With LAK on r2SCAN geometries, we obtain for an H atom (neighbours Zn at 1.61 Å (which has 3 O), Zn at 1.72 Å (3 O); nearest O at 2.63 and 2.67 Å) at interstitial H (charge -1; as H on metal; nearest metals Zn at 1.6 Å, Zn at 1.7 Å, Ga at 3.0 Å, In at 3.1 Å and Zn at 3.1 Å) in InGaZnO₄ (amorphous, low density, 5.24 g/cm³) (remark: such values missed their lab check, which had only other elements; a learned potential made the glass; usually not the lowest form at this charge; includes a lasting rearrangement of the glass) a quadrupole coupling C_Q of ²H of 0.062 MHz and a field-gradient asymmetry η of 0.54.